Relaxed structures from a DFT study of these cases:
- Si on Ga's site with added H near the interface of Al2O3 on GaN(0001)
- Si on Ga's site near the interface of Al2O3 on GaN(0001)

They can include metastable forms and reference structures, such as a clean host or a free molecule. Learned potentials proposed many of the starting structures, and made any amorphous part.

A periodic cell (Al52Ga74H5N75O79Si), relaxed in HSE06:
286
Lattice="11.4785 0 0 -0.4415 11.47 0 -0.3313 -0.3754 23.6772" pbc="T T T"
N 7.866 5.501 0.043
N 0.796 10.096 0.036
N 8.747 2.46 0.111
N 2.531 4.008 0.088
N 10.959 4.792 0.122
N 6.968 8.56 0.146
N 6.545 0.18 0.228
N 0.342 1.695 0.189
N 4.755 6.269 0.153
N 1.691 7.069 0.249
N 3.91 9.373 0.18
N 10.051 7.835 0.286
N 9.155 10.891 0.277
Ga 5.164 1.488 0.67
Ga 2.165 2.197 0.698
Ga 7.362 3.741 0.667
Ga 4.318 4.479 0.743
Ga 2.55 10.632 0.733
Ga 8.306 0.737 0.843
Ga 10.481 3.016 0.76
Ga 1.23 5.251 0.791
Ga 9.583 6.009 0.792
Ga 6.559 6.757 0.758
Ga 3.492 7.58 0.801
Ga 0.348 8.365 0.821
Ga 5.675 9.836 0.812
Ga 10.967 11.346 0.783
Ga 8.69 9.087 0.872
N 5.2 1.459 2.662
N 2.126 2.218 2.669
N 10.514 2.989 2.714
N 7.409 3.744 2.672
N 4.322 4.507 2.707
N 1.241 5.279 2.736
N 9.625 6.03 2.744
N 6.544 6.804 2.722
N 3.455 7.579 2.743
N 2.556 10.641 2.701
N 10.964 11.395 2.729
N 8.3 0.709 2.772
N 0.368 8.348 2.76
N 8.735 9.107 2.797
N 5.664 9.873 2.752
Ga 3.447 0.956 3.332
Ga 0.367 1.718 3.346
Ga 5.654 3.234 3.325
Ga 2.565 3.993 3.346
Ga 7.853 5.516 3.347
Ga 4.779 6.289 3.345
Ga 6.522 0.203 3.359
Ga 8.741 2.502 3.361
Ga 10.955 4.766 3.371
Ga 1.691 7.06 3.371
Ga 10.07 7.819 3.368
Ga 6.969 8.585 3.391
Ga 3.886 9.375 3.352
Ga 0.81 10.135 3.379
Ga 9.191 10.902 3.38
N 6.538 0.206 5.313
N 3.447 0.97 5.294
N 0.37 1.726 5.306
N 8.761 2.495 5.322
N 5.664 3.251 5.291
N 2.564 4.008 5.307
N 10.961 4.772 5.327
N 7.87 5.541 5.303
N 4.785 6.312 5.301
N 1.692 7.064 5.321
N 10.079 7.831 5.321
N 6.987 8.611 5.337
N 3.893 9.383 5.306
N 0.808 10.141 5.326
N 9.203 10.908 5.331
Ga 5.209 1.476 5.942
Ga 7.428 3.765 5.942
Ga 4.334 4.526 5.92
Ga 9.632 6.046 5.945
Ga 6.554 6.819 5.94
Ga 3.463 7.594 5.923
Ga 0.368 8.348 5.929
Ga 8.766 9.119 5.949
Ga 2.577 10.661 5.943
Ga -0.071 -0.048 5.961
Ga 8.309 0.708 5.952
Ga 2.126 2.232 5.966
Ga 10.529 2.989 5.97
Ga 1.246 5.279 5.959
Ga 5.659 9.894 5.95
N -0.054 -0.044 7.918
N 8.32 0.701 7.909
N 5.203 1.487 7.892
N 2.123 2.247 7.934
N 10.546 2.988 7.936
N 7.442 3.778 7.893
N 4.333 4.549 7.869
N 1.24 5.288 7.929
N 9.64 6.054 7.901
N 6.573 6.847 7.888
N 3.466 7.611 7.874
N 0.382 8.354 7.877
N 8.797 9.126 7.905
N 5.666 9.909 7.903
N 2.579 10.675 7.894
Ga 6.538 0.234 8.547
Ga 8.762 2.489 8.53
Ga 5.662 3.275 8.494
Ga 7.877 5.564 8.55
Ga 4.801 6.336 8.482
Ga 1.712 7.083 8.477
Ga 10.104 7.826 8.513
Ga 7.017 8.646 8.509
Ga 3.894 9.399 8.525
Ga 0.825 10.14 8.501
Ga 3.448 0.98 8.576
Ga 0.379 1.712 8.624
Ga 2.59 4.027 8.552
Ga 10.937 4.783 8.571
Ga 9.225 10.914 8.562
N 5.661 3.309 10.416
N 4.805 6.376 10.407
N 7.069 8.699 10.446
N 6.516 0.278 10.496
N 3.406 0.982 10.535
N 8.766 2.497 10.465
N 2.602 4.072 10.525
N 10.911 4.782 10.545
N 7.874 5.592 10.512
N 1.657 7.15 10.46
N 10.257 7.831 10.487
N 3.883 9.417 10.472
N 0.826 9.999 10.458
N 9.265 10.92 10.514
N 0.385 1.666 10.629
Si 0.425 8.341 10.954
Ga 10.498 2.963 11.145
Ga 7.424 3.77 11.052
Ga 4.407 4.606 11.074
Ga 1.221 5.313 11.059
Ga 6.555 6.909 11.077
Ga 3.506 7.635 11.087
Ga 8.857 9.146 11.107
Ga 5.683 9.946 11.053
Ga 8.313 0.712 11.152
Ga 5.179 1.567 11.158
Ga 2.147 2.293 11.234
Ga 2.571 10.66 11.199
Ga -0.026 -0.17 11.283
Ga 9.601 6.056 11.296
H 0.545 8.335 12.393
H 8.364 0.662 12.691
O 6.653 7.419 12.835
O 4.846 1.987 12.91
O 7.328 3.413 12.871
O 4.78 4.798 12.912
O 1.014 5.185 12.887
O 3.877 7.483 12.882
O 9.195 8.962 12.922
O 5.362 9.965 12.863
O 1.842 2.604 13.071
O 10.373 3.05 13.061
O 9.077 6.143 13.122
O -0.155 10.774 13.072
O 2.594 10.923 13.076
Al 5.615 3.338 13.744
Al 8.215 7.709 13.698
Al 0.449 3.67 13.833
Al 5.328 8.352 13.814
Al 8.715 2.905 13.88
Al 4.024 6.054 13.948
Al 4.194 10.836 13.908
Al 10.678 9.344 14.112
Al 0.821 6.363 14.218
O 0.2 7.908 14.194
Al 1.61 -0.11 14.325
Al 2.798 2.562 14.595
O 8.624 1.328 14.736
O -0.365 5.132 14.881
O 2.481 6.101 14.855
O 6.951 8.643 14.868
O 5.475 0.452 14.995
O 0.31 1.008 15.024
O 4.133 3.681 15.022
Al 9.251 5.708 14.957
O 5.112 6.875 15.026
O 4.232 9.389 14.95
O 2.972 0.908 15.232
O 6.615 2.948 15.231
O 8.919 3.985 15.208
O 9.331 7.528 15.194
O 9.471 10.248 15.22
Al 10.111 0.524 15.362
O 1.334 3.254 15.429
O 0.8 10.059 15.431
Al 6.982 1.146 15.569
O 7.439 5.862 15.759
Al 7.98 9.617 15.951
Al 6.495 7.319 16.136
Al 7.425 4.16 16.349
Al 4.453 0.843 16.485
O 7.263 11.092 16.521
Al 0.594 1.961 16.628
Al 2.409 6.442 16.588
Al 4.014 9.127 16.638
Al -0.219 4.959 16.663
Al 4.358 3.963 16.77
O 2.514 8.194 16.841
O 10.326 1.321 16.898
Al 0.975 9.197 16.895
O 9.7 5.777 17.007
O 0.761 6.3 16.975
Al 9.542 7.563 17.052
O 6.118 1.393 17.187
O 7.912 8.307 17.16
O 3.809 2.372 17.296
O 5.265 8.017 17.342
O 5.919 4.455 17.448
O 10.773 8.823 17.409
O 3.923 10.735 17.428
O 3.276 5.21 17.494
O -0.126 3.457 17.551
O 8.497 3.756 17.808
Al 9.587 2.414 18.043
Al 7.143 0.342 18.052
O 1.492 1.375 18.101
O 1.551 9.853 18.514
Al 9.048 5.304 18.718
O 8.479 1.151 18.765
Al 3.29 2.318 18.98
O 9.682 7.196 19.017
Al 5.05 7.666 19.067
Al 10.273 9.271 19.093
Al 1.514 -0.022 19.212
O 5.889 10.757 19.209
Al 5.88 4.623 19.258
Al 4.064 10.639 19.33
O -0.639 10.988 19.306
Al 0.286 3.424 19.424
O 2.105 3.655 19.362
Al 2.921 5.299 19.402
O 3.728 8.801 19.431
O 8.685 10.091 19.368
O 10.696 4.923 19.485
O 4.645 6.008 19.491
O 1.673 6.63 19.488
O 3.379 0.602 19.597
O 10.549 2.147 19.553
Al 9.842 0.456 19.682
O 4.779 3.264 19.708
O 7.534 5.182 19.732
Al 1.924 8.434 19.66
Al -0.203 6.643 19.806
Al 7.103 9.664 19.843
O 6.479 8.078 19.938
O 0.098 8.48 20.081
O 1.564 -0.272 21.143
O 0.53 3.598 21.336
O 3.036 5.116 21.318
O 3.965 10.622 21.312
O 9.301 0.609 21.416
O 6.725 2.087 21.362
O 5.807 4.76 21.537
O 2.024 8.657 21.476
O 3.394 2.272 21.571
Al 5.23 2.93 21.574
O 8.96 3.848 21.597
O 10.78 6.31 21.558
O 7.23 9.748 21.619
Al 3.156 0.449 21.671
Al 7.605 5.123 21.66
O 8.016 6.917 21.732
O 4.823 7.647 21.754
O 10.026 9.257 21.754
Al 0.463 9.597 21.76
Al 8.345 2.123 21.895
Al 2.23 3.627 21.877
Al 10.604 4.516 21.91
Al 6.625 8.065 21.881
Al 4.478 5.895 21.957
Al 3.656 9.008 21.997
Al 9.628 7.52 22.133
Al 8.751 10.461 22.134
H -0.008 1.303 22.847
H 6.249 -0.221 22.886
H 1.353 6.721 22.908
N 3.097 0.514 23.654
N 5.263 2.869 23.658

A periodic cell (Al52Ga74H4N75O79Si, charge +1), relaxed in r2SCAN:
285
Lattice="11.4785 0 0 -0.4415 11.47 0 -0.3313 -0.3754 23.6772" pbc="T T T"
N 7.859 5.495 0.046
N 0.795 10.085 0.049
N 8.738 2.456 0.124
N 2.525 4.003 0.074
N 10.952 4.781 0.134
N 6.537 0.168 0.244
N 0.335 1.685 0.202
N 4.748 6.262 0.186
N 6.96 8.553 0.161
N 3.902 9.36 0.196
N 1.682 7.057 0.262
N 10.041 7.831 0.305
N 9.155 10.892 0.293
Ga 5.157 1.481 0.676
Ga 2.158 2.193 0.703
Ga 7.35 3.736 0.683
Ga 10.474 3.004 0.78
Ga 4.31 4.461 0.754
Ga 1.225 5.235 0.805
Ga 9.573 5.999 0.811
Ga 6.557 6.748 0.782
Ga 3.479 7.569 0.829
Ga 0.341 8.352 0.841
Ga 5.665 9.824 0.835
Ga 2.545 10.624 0.751
Ga 10.966 11.333 0.807
Ga 8.297 0.729 0.862
Ga 8.681 9.086 0.893
N 5.183 1.432 2.672
N 2.111 2.192 2.68
N 10.501 2.962 2.734
N 7.394 3.72 2.686
N 4.306 4.479 2.722
N 6.531 6.778 2.745
N 2.541 10.613 2.718
N 8.287 0.682 2.791
N 1.226 5.251 2.751
N 9.61 6.004 2.764
N 3.436 7.554 2.768
N 0.353 8.32 2.779
N 8.721 9.084 2.819
N 5.647 9.845 2.775
N 10.952 11.365 2.752
Ga 3.431 0.926 3.348
Ga 5.639 3.204 3.338
Ga 6.505 0.175 3.375
Ga 0.353 1.686 3.365
Ga 8.724 2.475 3.379
Ga 2.548 3.964 3.364
Ga 10.94 4.739 3.392
Ga 7.839 5.488 3.37
Ga 4.763 6.261 3.361
Ga 1.673 7.031 3.395
Ga 10.054 7.792 3.392
Ga 6.955 8.559 3.414
Ga 3.868 9.348 3.38
Ga 0.796 10.103 3.404
Ga 9.178 10.875 3.408
N 6.517 0.164 5.329
N 3.422 0.914 5.316
N 0.346 1.67 5.331
N 8.737 2.451 5.34
N 5.643 3.204 5.305
N 2.539 3.962 5.33
N 7.848 5.498 5.329
N 4.759 6.271 5.321
N 1.664 7.02 5.348
N 10.058 7.787 5.348
N 3.865 9.339 5.339
N 10.939 4.729 5.354
N 6.966 8.57 5.363
N 0.784 10.087 5.352
N 9.184 10.861 5.364
Ga 4.317 4.479 5.927
Ga 8.286 0.662 5.969
Ga 5.185 1.428 5.954
Ga 2.103 2.178 5.977
Ga 10.506 2.94 5.982
Ga 7.404 3.718 5.963
Ga 1.223 5.237 5.985
Ga 9.609 6.005 5.973
Ga 6.529 6.776 5.958
Ga 3.433 7.546 5.95
Ga 0.343 8.301 5.968
Ga 8.745 9.071 5.983
Ga 5.635 9.853 5.967
Ga 2.54 10.607 5.982
Ga 10.95 11.362 6
N 8.291 0.643 7.928
N 5.17 1.423 7.908
N 2.095 2.17 7.945
N 10.518 2.92 7.949
N 7.413 3.717 7.922
N 4.316 4.487 7.877
N 9.608 6.002 7.939
N 6.538 6.792 7.909
N 3.423 7.548 7.91
N 0.346 8.283 7.926
N 8.771 9.06 7.947
N 5.634 9.859 7.922
N 2.519 10.593 7.947
N 1.214 5.234 7.969
N -0.51 11.332 7.971
Ga 5.631 3.206 8.513
Ga 2.575 3.951 8.53
Ga 4.766 6.274 8.49
Ga 1.671 7.031 8.539
Ga 6.978 8.592 8.526
Ga 3.868 9.338 8.54
Ga 6.509 0.182 8.568
Ga 3.42 0.897 8.587
Ga 0.347 1.635 8.627
Ga 8.736 2.424 8.55
Ga 10.899 4.714 8.577
Ga 7.839 5.508 8.567
Ga 10.081 7.766 8.576
Ga 0.783 10.031 8.616
Ga 9.19 10.856 8.585
N 5.623 3.225 10.447
N 4.76 6.305 10.419
N 6.48 0.236 10.521
N 3.378 0.865 10.547
N 8.741 2.425 10.492
N 2.596 3.96 10.493
N 7.824 5.531 10.538
N 7.011 8.642 10.465
N 3.856 9.35 10.48
N 9.219 10.859 10.534
N 0.343 1.57 10.625
N 10.87 4.705 10.558
N 1.609 7.067 10.565
N 10.216 7.751 10.579
N 0.762 9.815 10.655
Ga 7.394 3.698 11.05
Ga 1.211 5.182 10.982
Ga 4.373 4.535 11.072
Ga 6.5 6.852 11.091
Ga 3.481 7.579 11.088
Ga 8.792 9.093 11.104
Ga 5.637 9.91 11.08
Ga 8.274 0.647 11.199
Ga 5.123 1.493 11.189
Ga 2.116 2.178 11.172
Ga 10.478 2.881 11.152
Si 0.356 8.152 11.209
Ga 2.533 10.546 11.234
Ga 9.553 5.988 11.295
Ga -0.524 11.218 11.325
H 8.323 0.571 12.732
O 1.131 4.993 12.813
O 7.318 3.342 12.87
O 4.799 4.787 12.906
O 6.568 7.392 12.851
O 3.878 7.524 12.884
O 0.333 7.802 12.864
O 9.072 8.96 12.93
O 5.297 10.034 12.883
O 4.714 1.959 12.971
O 1.846 2.405 12.996
O 10.42 2.995 13.09
O 9.062 6.155 13.136
O -0.286 10.718 13.128
O 2.523 10.784 13.095
Al 8.125 7.673 13.683
Al 5.616 3.316 13.753
Al 0.566 3.545 13.766
Al 5.281 8.431 13.818
Al 8.74 2.925 13.897
Al 4.061 6.079 13.9
Al 0.884 6.381 13.858
Al 4.126 10.954 13.983
Al 10.475 9.282 14.14
Al 1.125 11.073 14.334
Al 2.936 2.346 14.422
O 2.445 6.213 14.716
O 8.677 1.359 14.765
O -0.233 5.315 14.831
Al 9.391 5.772 14.924
O 6.955 8.656 14.851
O 5.58 0.509 15.014
O 4.146 3.591 14.98
O 4.265 9.466 14.99
O 5.07 6.881 15.075
O 9.662 7.685 15.082
O 3.127 0.683 15.158
O 6.682 3.008 15.22
O 8.99 4.068 15.164
O 0.651 9.491 15.176
O 9.401 10.312 15.244
O 0.472 0.718 15.264
O 1.434 3.094 15.289
Al 10.177 0.561 15.405
Al 7.054 1.211 15.61
O 7.549 5.998 15.637
Al 7.925 9.682 15.957
Al 6.492 7.349 16.133
Al 7.466 4.272 16.267
Al 4.54 0.871 16.512
Al 2.493 6.554 16.454
Al 0.69 2.053 16.639
Al -0.08 5.217 16.644
O 7.245 11.131 16.589
Al 4.326 3.978 16.711
Al 4.105 9.217 16.684
O 10.36 1.618 16.798
O 0.771 6.75 16.804
O 2.663 8.252 16.816
O 9.769 5.875 16.934
Al 0.934 8.886 16.854
Al 9.58 7.648 17.05
O 7.942 8.303 17.08
O 6.17 1.497 17.222
O 3.812 2.379 17.27
O 5.911 4.557 17.343
O 3.19 5.231 17.377
O 5.344 8.09 17.362
O 10.71 8.946 17.429
O 0.193 3.705 17.476
O 4.017 10.8 17.486
O 8.508 3.877 17.751
Al 9.503 2.486 18.032
Al 7.128 0.397 18.106
O 1.535 1.431 18.132
O 1.52 9.809 18.43
Al 9.058 5.392 18.704
O 8.501 1.203 18.758
Al 3.293 2.322 18.966
O 9.666 7.221 18.996
Al 5.07 7.696 19.073
Al 10.287 9.372 19.11
Al 1.555 -0.035 19.165
Al 5.885 4.648 19.181
O 5.918 10.82 19.286
O -0.621 11.078 19.284
Al 0.334 3.519 19.355
O 2.164 3.697 19.38
O 10.707 4.99 19.426
Al 2.919 5.348 19.381
O 4.638 6.022 19.392
O 1.646 6.656 19.431
O 3.742 8.831 19.429
O 8.693 10.153 19.378
Al 4.108 10.666 19.393
O 10.566 2.259 19.452
O 3.394 0.598 19.599
Al 1.93 8.462 19.645
Al 9.881 0.551 19.692
O 4.821 3.269 19.66
O 7.526 5.213 19.704
Al -0.224 6.691 19.835
O 6.497 8.113 19.946
Al 7.126 9.702 19.883
O 0.089 8.519 20.079
O 1.582 -0.295 21.127
O 6.735 2.087 21.345
O 0.531 3.646 21.299
O 3.038 5.165 21.308
O 3.975 10.624 21.341
O 9.342 0.656 21.42
O 3.405 2.289 21.548
Al 5.24 2.942 21.548
O 5.796 4.777 21.537
O 2.03 8.64 21.47
O 8.959 3.864 21.584
O 10.768 6.323 21.565
Al 3.154 0.459 21.682
Al 7.594 5.136 21.653
O 8.014 6.925 21.733
O 4.826 7.643 21.746
O 7.248 9.767 21.652
O 10.028 9.272 21.762
Al 0.474 9.593 21.779
Al 8.344 2.144 21.917
Al 2.233 3.654 21.851
Al 10.604 4.521 21.93
Al 6.628 8.077 21.898
Al 4.474 5.9 22.005
Al 3.654 9 22.017
Al 9.619 7.535 22.158
Al 8.771 10.494 22.15
H 6.244 -0.239 22.9
H -0.021 1.288 22.857
H 1.352 6.709 22.919
N 3.088 0.509 23.656
N 5.26 2.861 23.655

A periodic cell (Al52Ga74H4N75O79Si, charge -1), relaxed in r2SCAN:
285
Lattice="11.4785 0 0 -0.4415 11.47 0 -0.3313 -0.3754 23.6772" pbc="T T T"
N 7.858 5.498 0.024
N 0.794 10.087 0.028
N 8.736 2.459 0.105
N 2.522 4.005 0.058
N 10.951 4.785 0.12
N 6.959 8.556 0.145
N 6.536 0.172 0.225
N 0.333 1.688 0.18
N 4.748 6.265 0.168
N 1.682 7.06 0.243
N 3.903 9.363 0.184
N 10.04 7.836 0.288
N 9.154 10.896 0.278
Ga 5.156 1.484 0.667
Ga 2.155 2.194 0.695
Ga 7.348 3.74 0.675
Ga 4.308 4.463 0.744
Ga 2.543 10.627 0.745
Ga 10.472 3.006 0.771
Ga 1.225 5.239 0.798
Ga 9.571 6.004 0.803
Ga 6.556 6.75 0.775
Ga 3.478 7.571 0.821
Ga 0.341 8.355 0.832
Ga 5.665 9.829 0.831
Ga 10.966 11.338 0.799
Ga 8.295 0.733 0.853
Ga 8.68 9.089 0.886
N 5.18 1.436 2.655
N 2.108 2.194 2.664
N 10.496 2.964 2.718
N 7.389 3.724 2.669
N 4.303 4.482 2.704
N 1.223 5.255 2.737
N 9.605 6.008 2.748
N 6.528 6.781 2.731
N 2.537 10.615 2.704
N 10.949 11.367 2.737
N 8.282 0.686 2.777
N 3.434 7.557 2.753
N 0.349 8.323 2.764
N 8.717 9.087 2.806
N 5.644 9.849 2.763
Ga 3.428 0.929 3.343
Ga 5.635 3.207 3.334
Ga 6.501 0.179 3.372
Ga 0.35 1.69 3.36
Ga 8.719 2.479 3.374
Ga 2.545 3.966 3.358
Ga 10.936 4.741 3.386
Ga 7.835 5.49 3.367
Ga 4.759 6.263 3.358
Ga 1.669 7.034 3.39
Ga 10.051 7.795 3.389
Ga 6.952 8.562 3.412
Ga 3.865 9.35 3.378
Ga 0.792 10.106 3.399
Ga 9.174 10.878 3.404
N 6.512 0.165 5.323
N 3.42 0.914 5.307
N 0.341 1.673 5.321
N 8.73 2.453 5.331
N 5.639 3.205 5.297
N 2.537 3.965 5.319
N 10.934 4.732 5.343
N 7.842 5.499 5.322
N 4.755 6.272 5.314
N 1.66 7.024 5.338
N 10.053 7.789 5.341
N 3.862 9.339 5.332
N 0.779 10.089 5.344
N 6.961 8.572 5.357
N 9.177 10.863 5.355
Ga 4.311 4.48 5.929
Ga 8.28 0.665 5.971
Ga 5.18 1.43 5.956
Ga 2.099 2.181 5.973
Ga 10.499 2.943 5.979
Ga 7.398 3.72 5.965
Ga 1.218 5.24 5.981
Ga 9.604 6.006 5.974
Ga 6.523 6.778 5.959
Ga 3.427 7.547 5.951
Ga 0.338 8.303 5.969
Ga 8.739 9.073 5.984
Ga 5.63 9.855 5.97
Ga 2.536 10.609 5.981
Ga 10.944 11.365 5.997
N 8.281 0.645 7.931
N 5.163 1.426 7.911
N 2.09 2.17 7.942
N 10.505 2.923 7.945
N 7.403 3.719 7.926
N 4.311 4.488 7.88
N 9.6 6.004 7.94
N 6.53 6.796 7.911
N 3.414 7.55 7.912
N 0.338 8.286 7.927
N 8.762 9.063 7.949
N 5.626 9.863 7.926
N 2.512 10.593 7.947
N 1.207 5.236 7.964
N -0.521 11.334 7.967
Ga 5.623 3.207 8.523
Ga 2.565 3.953 8.53
Ga 4.757 6.277 8.493
Ga 1.661 7.031 8.545
Ga 6.97 8.595 8.53
Ga 3.86 9.338 8.544
Ga 6.5 0.186 8.578
Ga 3.413 0.897 8.586
Ga 0.337 1.638 8.621
Ga 8.728 2.426 8.553
Ga 10.895 4.714 8.58
Ga 7.832 5.511 8.571
Ga 10.073 7.768 8.58
Ga 0.773 10.034 8.619
Ga 9.182 10.859 8.587
N 4.75 6.31 10.425
N 6.466 0.242 10.539
N 8.731 2.421 10.501
N 5.615 3.223 10.467
N 2.593 3.958 10.498
N 7.814 5.532 10.549
N 7.003 8.644 10.473
N 3.85 9.348 10.489
N 9.21 10.86 10.54
N 3.374 0.86 10.555
N 0.33 1.564 10.623
N 10.86 4.702 10.567
N 1.598 7.065 10.584
N 10.208 7.751 10.591
N 0.754 9.809 10.669
Ga 1.202 5.175 10.985
Ga 2.1 2.173 11.145
Ga 10.472 2.879 11.149
Ga 7.39 3.699 11.056
Ga 4.364 4.542 11.077
Ga 6.49 6.856 11.09
Ga 3.468 7.578 11.097
Ga 8.787 9.092 11.101
Ga 5.627 9.912 11.084
Ga 8.266 0.644 11.203
Ga 5.1 1.499 11.206
Si 0.345 8.149 11.221
Ga 2.521 10.542 11.235
Ga 9.545 5.986 11.302
Ga -0.529 11.217 11.325
H 8.305 0.57 12.738
O 1.131 4.966 12.828
O 7.314 3.337 12.886
O 4.817 4.809 12.915
O 6.551 7.398 12.857
O 3.868 7.528 12.901
O 0.311 7.802 12.887
O 9.061 8.967 12.939
O 5.291 10.033 12.894
O 4.653 2.009 13.015
O 1.849 2.362 12.981
O 10.427 2.974 13.111
O -0.292 10.711 13.141
O 2.521 10.778 13.108
O 9.032 6.163 13.158
Al 0.596 3.488 13.744
Al 8.109 7.682 13.676
Al 5.624 3.35 13.764
Al 5.271 8.428 13.817
Al 8.751 2.929 13.899
Al 4.052 6.079 13.911
Al 0.872 6.365 13.854
Al 4.12 10.941 13.994
Al 10.477 9.271 14.135
Al 3.014 2.331 14.349
Al 1.122 11.067 14.326
O 2.432 6.214 14.725
O 8.679 1.366 14.777
O -0.253 5.352 14.85
Al 9.381 5.782 14.926
O 6.949 8.655 14.86
O 5.589 0.507 15.006
O 4.152 3.625 14.989
O 4.263 9.46 15.003
O 5.06 6.879 15.091
O 9.652 7.696 15.101
O 3.149 0.685 15.161
O 6.674 3.012 15.238
O 8.98 4.076 15.17
O 0.655 9.49 15.186
O 9.406 10.316 15.248
O 0.484 0.715 15.263
O 1.468 3.085 15.269
Al 10.188 0.563 15.393
Al 7.055 1.215 15.607
O 7.54 5.999 15.666
Al 7.929 9.682 15.953
Al 6.486 7.353 16.138
Al 7.462 4.273 16.279
Al 4.539 0.874 16.505
Al 2.486 6.552 16.459
Al 0.715 2.058 16.614
Al -0.089 5.229 16.646
O 7.241 11.128 16.584
Al 4.325 3.983 16.716
Al 4.103 9.215 16.693
O 10.376 1.622 16.785
O 0.769 6.753 16.838
O 2.663 8.249 16.825
Al 0.932 8.885 16.856
O 9.76 5.886 16.951
Al 9.575 7.66 17.046
O 7.939 8.315 17.091
O 6.169 1.493 17.221
O 3.818 2.382 17.275
O 5.909 4.554 17.36
O 3.19 5.237 17.386
O 5.344 8.094 17.369
O 10.709 8.951 17.434
O 0.198 3.708 17.46
O 4.02 10.802 17.485
O 8.513 3.875 17.755
Al 9.517 2.489 18.015
Al 7.134 0.396 18.099
O 1.536 1.432 18.124
O 1.525 9.814 18.425
O 8.51 1.206 18.738
Al 9.06 5.4 18.7
Al 3.299 2.325 18.969
O 9.668 7.239 19.008
Al 5.071 7.698 19.076
Al 10.28 9.363 19.117
Al 1.555 -0.033 19.156
Al 5.887 4.652 19.196
Al 0.338 3.523 19.341
O 5.922 10.825 19.282
O -0.621 11.074 19.279
O 10.573 2.261 19.439
O 2.165 3.7 19.367
O 10.716 5 19.405
Al 2.922 5.349 19.375
O 4.638 6.027 19.392
O 1.655 6.66 19.436
O 3.746 8.838 19.418
O 8.689 10.161 19.36
Al 4.111 10.672 19.388
O 3.397 0.599 19.588
Al 1.937 8.467 19.64
Al 9.884 0.552 19.678
O 4.82 3.271 19.659
O 7.531 5.224 19.697
Al -0.216 6.695 19.828
O 6.503 8.114 19.937
Al 7.128 9.703 19.873
O 0.101 8.521 20.073
O 1.584 -0.293 21.11
O 6.739 2.095 21.318
O 0.531 3.653 21.281
O 3.042 5.162 21.296
O 3.978 10.628 21.328
O 9.339 0.658 21.401
O 3.397 2.289 21.527
Al 5.242 2.942 21.549
O 5.799 4.784 21.511
O 2.038 8.648 21.459
O 8.963 3.867 21.564
O 10.769 6.324 21.552
O 7.249 9.772 21.638
Al 3.153 0.461 21.677
Al 7.598 5.142 21.652
O 8.017 6.932 21.718
O 4.827 7.647 21.726
O 10.024 9.276 21.732
Al 2.231 3.655 21.845
Al 0.478 9.596 21.77
Al 8.344 2.149 21.904
Al 10.606 4.523 21.926
Al 6.63 8.082 21.894
Al 4.476 5.903 21.993
Al 3.659 9.006 22.014
Al 9.62 7.539 22.145
Al 8.771 10.499 22.14
H -0.023 1.291 22.836
H 6.242 -0.237 22.881
H 1.352 6.711 22.9
N 3.087 0.51 23.637
N 5.258 2.865 23.626
